Calculated properties

With r²SCAN, we obtain for orthorhombic AuTaS$_3$ (Cmcm, No. 63) a formation energy of -0.73 eV/atom. With r²SCAN, we obtain for monoclinic AuHf$_{30}$SbC$_{15}$TeBr$_{28}$ (Cm, No. 8) a formation energy of -1.29 eV/atom. Calculations on tetragonal tricadmium silicate (P4/nmm, No. 129) with r²SCAN yield a formation energy of -1.89 eV/atom. With r²SCAN, we obtain for HfTa2C3 (Cmcm) a formation energy of -0.84 eV/atom.